DFT results

DFT (r2SCAN) gives hexagonal Ta2MnAl3 [P6_3/mmc] a Fermi-level density of states of 0.47 per eV per atom. DFT (r2SCAN) gives rhombohedral Y3Cu2Zn7 [R-3m] a Fermi-level density of states of 0.54 per eV per atom.